ordered InTe₀.₅S₂.₅ [P-3m1] by r2SCAN+rVV10 => V/N 27.9 Å3/atom
(401)-oriented Cs₃Ag₃Bi₂ surface [C2/m] by DFT (r2SCAN) (remark: may be polar) => surface formation energy 0.28 J/m2
GeS₂ (germanium disulfide) [I4₁/a] by hybrid DFT (HSE06) => formation energy -0.40 eV atom⁻¹ [lab value: GeS2 (phase not stated): formation enthalpy -125.4 kJ/mol (298 K)]
ErFeZn₂ [C2] by DFT (r2SCAN) => calculated density 8.81 g/cc, energy relative to competing phases 95 meV per atom, electronic density of states at the Fermi level N(E_F) 0.40 per eV per atom
Au₂RuO₆ [Ccce] by DFT (r2SCAN) => formation energy -0.31 eV atom⁻¹
LiSbN2 [R-3m] by DFT (r2SCAN) => compression modulus 117 GPa
CsCl-type CsAu [Pm-3m] by DFT (r2SCAN) => shear modulus 8 GPa, Young's modulus 20 GPa
KGaSiO₄ [P31c] by hybrid DFT (HSE06) => theoretical minimum direct energy gap 5.85 eV
Cu₃CdMnSbO₆ [C2] by r2SCAN+U => net magnetic moment μ 0.00 μB/atom
YZrFe₃Al [P6₃mc] by DFT (r2SCAN) => V/N 16.3 Å3/atom
(10-1)-oriented Ta₄Ni₃PtB₄ surface [Pm], treated as non-magnetic by DFT (r2SCAN) => surface formation energy 3.37 J/m2
YNiCoO₄ [P2₁/m] by r2SCAN+U => net magnetic moment μ 0.07 μB/atom